Computed values

r²SCAN predicts that orthorhombic Y3Mg4Cu4 in #71 has an absorption cross section per unit volume of a small sphere in water from 400 to 700 nm of 28 μm²/μm³ and an absorption cross section per unit volume of a small sphere in water from 700 to 1350 nm of 4.8 μm²/μm³.